According to DFT (PBEsol), the band of the bend of OH bonded to Al and Hf (one mode per cell) at the reacting site after the step Hf-O-H* + AlMe3 → Hf-O-AlMe2* + CH4 (earlier: HfCl4 binds at O-H and loses Cl as HCl, then H2O replaces the grafted group's Cl with OH, releasing HCl (three times)) on α-cristobalite SiO2(101) with 4.9 single silanols per nm² (1.6 nm² cell) (remark: such values missed their lab check in r2SCAN+rVV10; the product may have lower forms) has a harmonic vibrational frequency of 770 1/cm.